Simulation summary

[r2SCAN+rVV10//rev-vdW-DF2] AlH3(N(CH3)3) adsorbed on Ru(0001) precovered with 3.1 Me-amd per nm², 1.59 nm² cell, Me-amd: N,N'-dimethylacetamidinate (remark: the same calculation in rev-vdW-DF2 missed its lab check on clean surfaces): E_ads (negative if bound) = -2.88 eV
[r2SCAN+rVV10] CH3CH2OH/InAs(110) (bare surface), coverage 0.64 per nm², intact (remark: this method missed its lab check): adsorption energy E_ads (negative = exothermic) = -1.00 eV
[rev-vdW-DF2] Al(N(CH3)2)2(EtCp) adsorbed on Al-terminated Ni2Al3(10-11) (remark: this method missed its lab check; an adsorbate's ring lies on the surface, and has nearly left its metal): E_ads (negative if bound) = -3.42 eV, ΔE_form (ref. Al(s), CH4(g), NH3(g), H2(g)) = 6.90 eV
[rev-vdW-DF2] N2 adsorbed at Rh(111) with 2.5 nm⁻² of pre-adsorbed Me-amd, 1.57 nm² cell, Me-amd: N,N'-dimethylacetamidinate (remark: this method missed its lab check on clean surfaces): E_ads (negative if bound) = -0.70 eV